Calculated properties

| crystal | space group | system | functional | remark | result |
|---|---|---|---|---|---|
| 2H-WSe2 | P63/mmc | interstitial H, net spin 0 μB at charge +1 and 1 μB at charge 0 | HSE | - | (1+/0) defect level above the top of the valence band 1.16 eV; (1+/0) defect level below the bottom of the conduction band 0.28 eV |
| HfZrO$_4$ | P2$_1$ | substitutional sodium impurity at the zirconium site (Na$_{\mathrm{Zr}}$), an ordered alloy | HSE | the host's gap may be too narrow | (1+/1-) defect level above the top of the valence band 1.25 eV; (1+/1-) defect level below the bottom of the conduction band 4.49 eV |
| additional nickel atom in the amorphous InGaZnO$_4$ matrix | - | mean over cells' lowest sites | PBEsol on r2SCAN geometries | not checked against measurements; a learned potential made the glass | (3+/2+) defect level above the top of the valence band 0.69 eV |
| rock-salt MgO | - | substitutional silver impurity at the magnesium site (Ag$_{\mathrm{Mg}}$), net spin 2 μB at charge +1 and 1 μB at charge 0 | HSE | - | (1+/0) defect level above the top of the valence band 1.64 eV; (1+/0) defect level below the bottom of the conduction band 4.90 eV |
| alpha-Al$_2$O$_3$ | R-3c | defect pair of a substitutional carbon impurity at the aluminum site and a substitutional yttrium impurity at the aluminum site (C$_{\mathrm{Al}}$–Y$_{\mathrm{Al}}$), in its lowest form at each charge | HSE | not checked against measurements | (0/1-) defect level above the top of the valence band 4.89 eV; pressure coefficient of the (0/-1) transition level relative to the valence band maximum 10 meV/GPa; linear pressure coefficient of E$_{CBM}$ − ε(0/-1) 41 meV/GPa |
| GaAlSb2 | P-4m2 | Ru on Al's site, an ordered alloy | DD-RSH-CAM | spin-orbit coupling matters here, and is left out; less sure for a partly filled d or f shell | (1+/0) defect level above the top of the valence band 0.38 eV; (1+/0) defect level below the bottom of the conduction band 0.78 eV; (0/1-) defect level above the top of the valence band 0.68 eV; (0/1-) defect level below the bottom of the conduction band 0.48 eV |
| 3C-SiC | - | substitutional vanadium impurity at the silicon site, net spin 0 μB at charge +1 and 1 μB at charge 0 | DD-r2SCAN | - | (1+/0) defect level above the top of the valence band 1.30 eV; (1+/0) defect level below the bottom of the conduction band 1.30 eV |
| β-Ga2O3 | C2/m | interstitial O, net spin 0 μB at charge 0 and 1 μB at charge -1, in a metastable form at charge 0 | r²SCAN | one charge is never the lowest (negative U); this method missed its lab check | (0/1-) defect level above the top of the valence band 2.37 eV; (0/1-) defect level below the bottom of the conduction band 0.66 eV |
| rutile GeO$_2$ | P4$_2$/mnm | substitutional rhodium impurity at the germanium site (Rh$_{\mathrm{Ge}}$), in its lowest form at each charge | DD-r2SCAN | not checked against measurements | (0/1-) defect level above the top of the valence band 2.50 eV; pressure coefficient of the (0/-1) transition level relative to the valence band maximum 13 meV/GPa; linear pressure coefficient of E$_{CBM}$ − ε(0/-1) 39 meV/GPa |
| normal spinel MgAl$_2$O$_4$ | - | substitutional beryllium impurity at the magnesium site (Be$_{\mathrm{Mg}}$) | DD-RSH-CAM | the carriers may be the host's own; a charge may not be stable; the host's gap may be too wide | (2+/1+) defect level above the top of the valence band 1.58 eV; (2+/1+) defect level below the bottom of the conduction band 7.66 eV |
| diamond-cubic Ge | Fd-3m | Ga on Ge's site next to S on Ge's site, net spin 0 μB at charge +1 and 1 μB at charge 0 | DD-r2SCAN | depends on the cell's size | (1+/0) defect level above the top of the valence band 0.48 eV; (1+/0) defect level below the bottom of the conduction band 0.22 eV |
| α-quartz SiO2 | P3221 | vacancy of O next to a vacancy of O, net spin 1 μB at charge +1 and 0 μB at charge 0, in a metastable form at charge 0 | HSE | one charge is never the lowest (negative U) | (1+/0) defect level above the top of the valence band 5.19 eV; (1+/0) defect level below the bottom of the conduction band 2.63 eV |
| one Sn interstitial in organosilicate glass (SiCOH) with one CH3 per Si | - | mean over cells' lowest sites | r²SCAN | not checked against measurements; the glass is a bond-switching model | (2+/1+) defect level above the top of the valence band 1.60 eV; (1+/0) defect level above the top of the valence band 2.40 eV |
| bixbyite In$_2$O$_3$ | Ia-3 | defect pair of a substitutional hafnium impurity at the indium site and a vacancy on the oxygen sublattice (Hf$_{\mathrm{In}}$–V$_{\mathrm{O}}$), on the In site with 6 O neighbours at a mean 2.19 Å, net spin 1 μB at charge +2 and 0 μB at charge +1 | DD-r2SCAN | the pair isn't bound at some charges | (2+/1+) defect level above the top of the valence band 2.92 eV; (2+/1+) defect level below the bottom of the conduction band 0.60 eV |
| w-InN | - | substitutional lithium impurity at the indium site (Li$_{\mathrm{In}}$) | HSE06 + a hydrogenic model with r2SCAN's band mass | an unsure finite-size correction; this method missed its lab check | (2+/1+) defect level above the top of the valence band 0.66 eV; (2+/1+) defect level below the bottom of the conduction band 0.02 eV; (1+/0) defect level above the top of the valence band 0.68 eV; (1+/0) defect level below the bottom of the conduction band 0.00 eV |
| BiSbTe$_3$ | P2/m | substitutional tin impurity at the antimony site (Sn$_{\mathrm{Sb}}$), an ordered alloy | HSE06 + a hydrogenic model with r2SCAN's band mass | an unsure finite-size correction; spin-orbit coupling matters here, and is left out; this method missed its lab check | (0/1-) defect level above the top of the valence band 0.00 eV; (0/1-) defect level below the bottom of the conduction band 0.63 eV |